Computed values

## WTaSSe3 (space group P-6m2), Nb substitutional on Ta (NbTa), 1/6 substitution
HSE06 results
near-Fermi-level density of states (DOS, window half-width ≈ 0.4 eV): 0.335 states/eV per atom

## PtRh2Zr5 (space group Fmmm), neutral Rh monovacancy (VRh), supercell of 32 atoms
PBEsol results
near-Fermi-level density of states (DOS, window half-width ≈ 0.4 eV): 1.102 states/eV per atom

## Rh2NiFe7Ta2 (space group P2_1), mid pair
HSE12s results
near-Fermi-level density of states (DOS, window half-width ≈ 0.4 eV): 0.401 states/eV per atom
spin polarization around the Fermi energy: -42.42 %
total magnetization of the cell: 43.62 Bohr magnetons
maximum atom-resolved spin moment: 3.307 Bohr magnetons

## InAu2Ca (space group Fm-3m)
SCAN+rVV10 results
near-Fermi-level density of states (DOS, window half-width ≈ 0.4 eV): 0.343 states/eV per atom

## Sn3Si5Ge8 (space group R3m), As substituting for Ge (site 5 of 8), 1 in 24
HSE06 results
near-Fermi-level density of states (DOS, window half-width ≈ 0.4 eV): 0.111 states/eV per atom

## GaCu2AuTe4 (space group I-42m), neutral Ga self-interstitial (Ga_i), supercell of 32 atoms
r2SCAN results
near-Fermi-level density of states (DOS, window half-width ≈ 0.4 eV): 0.432 states/eV per atom

## Ca2Rh4NiB4 (space group Fmmm), Hf substituting for Ca, 1 in 8
TM results
near-Fermi-level density of states (DOS, window half-width ≈ 0.4 eV): 0.242 states/eV per atom

## Mg2Rh (space group P-62m), Ag substituting for Mg (12-fold site), 1 in 18
BEEF-vdW results
near-Fermi-level density of states (DOS, window half-width ≈ 0.4 eV): 0.366 states/eV per atom

## Rh4ZrLa2Sb3 (space group P-4m2)
BEEF-vdW results
near-Fermi-level density of states (DOS, window half-width ≈ 0.4 eV): 0.758 states/eV per atom

## Sc8As3PTe3 (space group R-3m), neutral As-on-Te antisite, 30-atom cell
PBEsol results
near-Fermi-level density of states (DOS, window half-width ≈ 0.4 eV): 0.546 states/eV per atom

## In3Sc4Mg (space group Pmma), Zr substitutional on Sc (ZrSc) (site 2 of 2), 1/16 substitution
HSE06 results
near-Fermi-level density of states (DOS, window half-width ≈ 0.4 eV): 0.527 states/eV per atom

## ReMo2NbS8 (space group Pmm2), As substitutional on S (AsS) (next to 1 Mo and 2 Re), 1/16 substitution
rVV10 results
near-Fermi-level density of states (DOS, window half-width ≈ 0.4 eV): 0.323 states/eV per atom

## AuCo2Hf5 (space group I4/mcm)
SCAN+rVV10 results
near-Fermi-level density of states (DOS, window half-width ≈ 0.4 eV): 0.873 states/eV per atom

## Rh3Ti (space group Pmmn)
r2SCAN results
near-Fermi-level density of states (DOS, window half-width ≈ 0.4 eV): 0.938 states/eV per atom

## Bi2La3Te (space group P-3m1), neutral Te monovacancy (VTe), supercell of 24 atoms
PBEsol results
near-Fermi-level density of states (DOS, window half-width ≈ 0.4 eV): 0.534 states/eV per atom

## L12 Ni3Pt (space group Pm-3m)
AM05 results
near-Fermi-level density of states (DOS, window half-width ≈ 0.4 eV): 1.544 states/eV per atom
spin polarization around the Fermi energy: -49.23 %
maximum atom-resolved spin moment: 0.679 Bohr magnetons